AuBr3K in No. 221 / r2SCAN / ΔH_f -0.91 eV atom⁻¹
Os5Pt in No. 12 / r2SCAN / ΔH_f 0.15 eV atom⁻¹
Magnéli phase Ti6O11 in P-1 / r2SCAN / ΔH_f -3.29 eV atom⁻¹ [measured: formation enthalpy -5248.1 kJ/mol (298 K)]
AuNa2Sb2 in No. 12 / r²SCAN+rVV10 / ΔH_f -0.40 eV atom⁻¹
CdMg3Se4 in No. 12 / r²SCAN+rVV10 / ΔH_f -1.26 eV atom⁻¹
NSn2Ti6 in No. 164 / r2SCAN / ΔH_f -0.77 eV atom⁻¹
Ba5Cr5O14 in P-3m1 / HSE06 / ΔH_f -2.52 eV atom⁻¹
Pt3Y4 in No. 220 / PBEsol / ΔH_f -1.04 eV atom⁻¹
Mg36C in P-3m1, no spin / r2SCAN / ΔH_f 0.03 eV atom⁻¹
CaMoO6Sr2 in No. 14 / r2SCAN / ΔH_f -2.94 eV atom⁻¹
Al3Gd3O12Sc2 in No. 1 / r2SCAN / ΔH_f -3.59 eV atom⁻¹
Ag3Al in Pmmn / r2SCAN / ΔH_f -0.03 eV atom⁻¹
C2HfNb2 in No. 160 / r2SCAN / ΔH_f -0.74 eV atom⁻¹
CuHf16O48Zn15 in No. 1 / r2SCAN / ΔH_f -2.84 eV atom⁻¹
AgBi4Te6I in P3m1, no spin / r²SCAN+D4 / ΔH_f -0.26 eV atom⁻¹
gadolinium oxynitrate in No. 39 / r²SCAN+rVV10 / ΔH_f -1.82 eV atom⁻¹